First-principles data

MgCd5Se4Te2 (P31m) by r²SCAN → mean electron effective mass 0.13 electron masses
CsRb3Pd2Te4 (C2) by optB88-vdW (remark: doubtful) → mean electron effective mass 0.48 electron masses
Cd3Zn2STe4 (Cm) by LDA → mean electron effective mass 0.06 electron masses
Cd2Zn3S3Se2 (R3m) by LDA → mean electron effective mass 0.09 electron masses
K2NaAsBr2Cl4 (I4/mmm) by r2SCAN+rVV10 → mean electron effective mass 0.52 electron masses
MgTl2SnS4 (I-42m) by rev-vdW-DF2 → mean electron effective mass 0.36 electron masses
Ca2Zn3S4Se (I-4m2) by vdW-DF2 → mean electron effective mass 0.22 electron masses
BiTeF (R-3m) by PBEsol → mean electron effective mass 0.14 electron masses
LiCu2VS4 (P-42m) by HLE16 → mean electron effective mass 3.51 electron masses
Cu3Sc3SeS5 (P31m) by SOGGA (remark: doubtful: it relaxed to a cell whose proportions differ from the given one's by over 8%) → mean electron effective mass 1.12 electron masses
RbKH2I4 (I222) by r²SCAN → mean electron effective mass 0.75 electron masses
Ca4Sc6O13 (I-43m) by PBEsol → mean electron effective mass 0.56 electron masses
CaZnAsF (P4/nmm) by r²SCAN → mean electron effective mass 0.24 electron masses
In2Si2Te3S3 (Cm) by rVV10 → mean electron effective mass 0.11 electron masses
NbFeP (F-43m) by PBEsol → mean electron effective mass 0.27 electron masses
Cs2K2Mg4Sb3As (I4mm) by r²SCAN → mean electron effective mass 0.19 electron masses
KSrRhH6 (F-43m) by r²SCAN → mean electron effective mass 0.60 electron masses
AuAlS2 (P3m1) by LMBJ → mean electron effective mass 0.23 electron masses
calcium pyrovanadate (C2/m) by optB88-vdW (remark: doubtful) → mean electron effective mass 1.98 electron masses
HfRuI2Br4 (C2/m) by TM (remark: doubtful) → mean electron effective mass 0.88 electron masses
Au3VS2Te2 (Cmm2) by mBEEF (remark: doubtful) → mean electron effective mass 1.76 electron masses
Y3Se2SF3 (R32) by LDA → mean electron effective mass 0.27 electron masses
Pb6SeSTe4 (C2/m) by HISS (remark: doubtful) → mean electron effective mass 0.15 electron masses
SrTiF6 (R-3) by AM05 (remark: doubtful) → mean electron effective mass 5.09 electron masses
Al5AsSb4 (R3m) by SG4 → mean electron effective mass 0.11 electron masses
Ga7N3As4 (R3) by TASK → mean electron effective mass 0.09 electron masses
In7P3As4 (R3m) by r²SCAN → mean electron effective mass 0.03 electron masses
AlB4N5 (Imm2) by TASK → mean electron effective mass 0.38 electron masses
CdAlInO4 (Imma) by r2SCAN+D3(BJ) → mean electron effective mass 0.26 electron masses
Sr2ZrPbO6 (P21/c) by PBEsol → mean electron effective mass 0.48 electron masses
LuScInF7 (Amm2) by SG4 (remark: doubtful) → mean electron effective mass 3.95 electron masses
potassium tetrafluorogallate (P4/mmm) by r²SCAN → mean electron effective mass 0.53 electron masses